1. C54 TiSi2 (space group Fddd), (010) surface, 10.2 Å film: DFT-PBEsol mean distance to the nearest neighbour 2.502 Å, distance between the film's outermost nuclei 9.238 Å, shortest distance between two atoms 2.479 Å
2. GeZrO4 (space group Cmmm, no. 65), (100) facet, 9.9 Å thick layer: DFT-PBE mean distance to the nearest neighbour 1.925 Å, distance between the film's outermost nuclei 9.202 Å, shortest distance between two atoms 1.825 Å
3. CuPt-ordered GaAlAs2 (space group R3m), (11-20) surface, 18.0 Å film: DFT-PBEsol mean distance to the nearest neighbour 2.442 Å, distance between the film's outermost nuclei 16.52 Å, shortest distance between two atoms 2.420 Å
4. Al2MgN2 (space group R-3m, no. 166), (11-20) facet, 7.6 Å thick layer: DFT-PBE mean distance to the nearest neighbour 1.928 Å, distance between the film's outermost nuclei 6.057 Å, shortest distance between two atoms 1.816 Å
5. Si3C2Ge (space group I-4m2), (100) surface, 9.8 Å film: DFT-PBE mean distance to the nearest neighbour 1.965 Å, distance between the film's outermost nuclei 9.602 Å, shortest distance between two atoms 1.816 Å
6. CdSb (space group Pbca, no. 61), (001) facet, 4.3 Å thick layer: DFT-PBEsol mean distance to the nearest neighbour 2.734 Å, distance between the film's outermost nuclei 2.276 Å, shortest distance between two atoms 2.734 Å
7. RhLaGe3 (space group I4mm, no. 107), (100) facet, 6.7 Å thick layer: DFT-PBE mean distance to the nearest neighbour 2.600 Å, distance between the film's outermost nuclei 4.668 Å, shortest distance between two atoms 2.382 Å
8. NiCoSi2, (010) thin film, thickness ≈ 12 Å, indices referred to the ordered cell, Pt substituted for the outermost Co: DFT-PBEsol mean distance to the nearest neighbour 2.281 Å, height between the outermost atoms 10.83 Å, distance from a replaced site to the nearest atom of the rest of the film 2.309 Å